Calculated properties

a bilayer of BiTeI (I-Bi-Te from the bottom) on BiTeI (Te-Bi-I from the bottom) in AbC AbC stacking (bottom-up stacking notation, uppercase anions) was studied in HSE06 on r2SCAN+rVV10 geometries (remark: not checked against measurements), where its calculated band gap equals 1.99 eV. the protolytic elimination of CH4 from SiH(CH3)(OH)2 + H2O to form SiH(OH)3 in the gas phase was studied in ωB97M-V//ωB97X-D3(BJ), where its Eckart tunneling correction factor for the highest transition state at 100 °C equals 4, its Eckart tunneling correction factor for the highest transition state at 200 °C equals 2.2, its Eckart tunneling correction factor for the highest transition state at 300 °C equals 1.7 and its Eckart tunneling correction factor for the highest transition state at 400 °C equals 1.4. A C atom (bonded to H, 2 C and Ru, and to Cu of the surface) of intact adsorbed Ru(EtCp)2 on pristine Cu(100) (surface concentration Γ = 0.99 nm⁻²) was studied in r2SCAN ΔSCF on r2SCAN+rVV10 geometries (remark: not checked against measurements; partly dissociated, with a bond stretched by over 18%), where its C 1s core-level shift (CLS), vacuum-aligned by adding the adsorbate-free surface's work function, referenced to C bonded to H, 2 C and Ru in an isolated Ru(EtCp)2 molecule (heavy-neighbour distances 1.43, 1.43 and 2.18 Å) equals -0.90 eV, its initial-state part of the C 1s shift (relative to C bonded to H, 2 C and Ru in gaseous Ru(EtCp)2, 1.43, 1.43 and 2.18 Å from its heavy neighbours, after adding the adsorbate-free surface's work function) equals 1.61 eV and its final-state (screening) part of the C 1s shift (relative to C bonded to H, 2 C and Ru in gaseous Ru(EtCp)2, 1.43, 1.43 and 2.18 Å from its heavy neighbours, after adding the adsorbate-free surface's work function) equals -2.51 eV. Within G0W0@ωB97X-D3(BJ)//ωB97X-D3(BJ), gaseous Mg(OH)(Me-amd) (name: (N,N'-dimethylacetamidinato)(hydroxo)magnesium) (remark: not checked against measurements) is found to have an E_B of occupied level 2 (numbered from the HOMO, degenerate levels grouped) of 10.1 eV, an E_B of occupied level 3 (numbered from the HOMO, degenerate levels grouped) of 10.5 eV, an E_B of occupied level 4 (numbered from the HOMO, degenerate levels grouped) of 11.0 eV, an E_B of occupied level 5 (numbered from the HOMO, degenerate levels grouped) of 11.7 eV, an E_B of occupied level 6 (numbered from the HOMO, degenerate levels grouped) of 13.6 eV and an E_B of occupied level 7 (numbered from the HOMO, degenerate levels grouped) of 14.0 eV.